DFT results

HSE06 gives a neutral As monovacancy (V<sub>As</sub>) (site 3 of 6) in InGaAs<sub>2</sub> (space group P3m1, trigonal) (48-atom host supercell) (remark: doubtful: the step to a band edge, which was taken from another method's bands, may not hold here) a calculated E<sub>LUMO</sub> − E<sub>HOMO</sub> of 0.000 eV.
PBEsol predicts that a Zr-for-Y substitution (Zr<sub>Y</sub>) (6-fold site) in Y<sub>4</sub>As<sub>2</sub>S<sub>3</sub> (space group P-6m2, hexagonal) (sublattice concentration 1/12) has a calculated E<sub>LUMO</sub> − E<sub>HOMO</sub> of 0.000 eV.